DFT results

[r2SCAN] rock-salt CdTe, -1.5% uniaxial strain along [110]: density of states within about 0.2 eV of the Fermi level = 0.336 states/eV per atom, mean Fermi velocity = 5.115 10⁵ m/s, energy relative to the unstrained cell = 1.085 meV/atom, uniaxial stress, positive in tension = -0.814 GPa
[PBEsol] NaCl-type LaP (remark: doubtful): density of states within about 0.2 eV of the Fermi level = 0.119 states/eV per atom
[r2SCAN+rVV10] Cu₃AgPt₂ in Pm: density of states within about 0.2 eV of the Fermi level = 0.341 states/eV per atom
[LDA (VWN)] B19 IrW: density of states within about 0.2 eV of the Fermi level = 0.626 states/eV per atom, mean Fermi velocity = 5.760 10⁵ m/s
[RPBE] monoclinic BaBiO3 in C2/m, +2.25% shear strain between [010] and [001] (remark: doubtful): density of states within about 0.2 eV of the Fermi level = 0.088 states/eV per atom
[LDA] Hf4CN3 in Pm-3m, -1% biaxial strain in the (001) plane: density of states within about 0.2 eV of the Fermi level = 0.267 states/eV per atom
[PBEsol+D3] GaCuS₂ in P4/mmm: density of states within about 0.2 eV of the Fermi level = 0.379 states/eV per atom, mean Fermi velocity = 7.010 10⁵ m/s
[PBEsol] WMo3N2 in Imm2: density of states within about 0.2 eV of the Fermi level = 0.544 states/eV per atom
[PBE+D3(BJ)] IrTe2 in P-3m1, +2% biaxial strain in the (0001) plane: density of states within about 0.2 eV of the Fermi level = 0.600 states/eV per atom, mean Fermi velocity = 5.728 10⁵ m/s, energy relative to the unstrained cell = 9.479 meV/atom, mean in-plane stress, positive in tension = 3.135 GPa
[WC] RuCo in R3̄m, on the lattice of CoFe: density of states within about 0.2 eV of the Fermi level = 1.139 states/eV per atom, mean Fermi velocity = 4.747 10⁵ m/s, largest spin moment on one atom = 0.000 μB
[LDA] MoReS4 in P-6m2: density of states within about 0.2 eV of the Fermi level = 0.526 states/eV per atom, largest spin moment on one atom = 0.000 μB
[r2SCAN] CoMoSi₄ in R3̄m: density of states within about 0.2 eV of the Fermi level = 0.366 states/eV per atom